First-principles data

At the DFT-HSE06 level, an O vacancy near the interface of a-Al2O3 on In2O3(001) in the bixbyite (Ia-3) structure (4.8 Å into the bixbyite In2O3 from interface 2, at a site bonded to 4 In) (remark: one site in one model; not converged with the cell's size; this method missed its lab check; includes rebonding) shows a vertical level above valence band of bixbyite In2O3 (charge +1 to 0) of 3.08 eV, a relaxation energy after the vertical transition (charge +1 to 0) of 0.62 eV, a vertical level above valence band of bixbyite In2O3 (charge 0 to +1) of 1.60 eV, a relaxation energy after the vertical transition (charge 0 to +1) of 0.87 eV and a mass-weighted displacement ΔQ between the charge states (+1/0) of 7.2 amu^½ Å.